Compound	Space group	Case	Functional	Remark	Electron effective mass [m_e]
strontium trisulfide	Aea2	-	GLLB-SC	-	0.85
ordered Ca2Sn0.75Ge0.25P2	P1	-	DFT-PBEsol	-	0.70
Ca3STe2	P-3m1	-	M06-SX	-	0.35
Li2TlAsS4	I-42m	+1.5% biaxial strain in the (100) plane	DFT (LDA)	-	0.98
carbon dioxide	P2_1/c	-	DFT-r2SCAN	doubtful	1.40
HgPbZn2S3Se	Cm	fixed CdHgZn2S3Se cell	DFT-r2SCAN	-	0.23
PbZrO3	Amm2	+4.5% shear strain between [100] and [010]	DFT-PBEsol	-	0.35
Ga2Se2Te	I4_1md	+1% biaxial (100) strain at constant perpendicular cell length	MS-PBEl	-	0.20